According to DFT (r2SCAN), Ta2WN3 in P-62m has a shear modulus of 151 GPa and a Young's modulus E of 394 GPa.

At the DFT (r2SCAN) level, CuSc7Zr4N12 in R-3m shows a volume of 12 Å3/atom.

According to DFT (r2SCAN), Li4MgO3 in R-3m has an energy gain upon hole self-trapping of 0.54 eV and a self-trapped hole level depth of 1.66 eV.

At the hybrid DFT (HSE06) level, HgMo2Te4 in P-3m1 shows a calculated band gap Eg of 1.4 eV.

According to DFT (r2SCAN), a (1 1 3)-oriented surface of V3Be2Si in Cmcm, #63 has a surface energy σ of 2.7 J/m^2.

According to r²SCAN+rVV10, Cd31CmPTe23S8 in Cm, #8 has a shear modulus of 13 GPa and a Young's modulus E of 36 GPa.

At the DFT (r2SCAN) level, a (0 1 0)-oriented surface of yttrium orthoaluminate in Pbcm, #57 (against: GaAs) (remark: about 0.7 eV less on a face of like energy) shows an ionization potential (semilocal DFT) of 7.14 eV and an electron affinity at the semilocal level of 1.22 eV.

According to a learned potential, on slabs that it relaxed and DFT didn't, Gd2O3 in P63mc (face: (0 0 1)) has a Wulff-averaged surface energy from slabs optimized by a machine learning interatomic potential without DFT relaxation of 0.95 J/m^2, a percentage area of the dominant form in the equilibrium habit, from slabs optimised with a machine-learned interatomic potential and not DFT of 53 %, a flatness of the Wulff polyhedron based on surface slabs relaxed only with a machine-learned force field of 2.29, an equilibrium morphology elongation (slabs optimised with an ML potential, not with DFT) of 1, a Wulff shape sphericity (MLIP-relaxed slabs, no DFT relaxation) of 0.81 and an area fraction of {001} facets in the Wulff shape (MLIP-relaxed slabs, no DFT relaxation) of 53 %.

At the r²SCAN+rVV10 level, Cd3TeSe2 in P3m1, #156 shows a ρ of 5.67 g/cm^3, an energy relative to the most stable decomposition products of 17 meV atom⁻¹ and an atomisation energy per atom of 2.61 eV atom⁻¹.

According to r²SCAN+rVV10, Ba2TeCl2 in I4/mmm, #139 has a shear modulus of 10 GPa and a Young's modulus E of 26 GPa.

At the DFT (r2SCAN) level, Hg2In8SnSe3S13 in R3m, #160 shows a shear modulus of 22 GPa and a Young's modulus E of 59 GPa.

At the DFT (r2SCAN) level, HfRu2Si2 in I4/mmm, #139 shows a ρ of 9.47 g/cm^3, an energy relative to the most stable decomposition products of 81 meV atom⁻¹, an atomisation energy per atom of 6.44 eV atom⁻¹ and a N(EF) of 0.29 per eV per atom.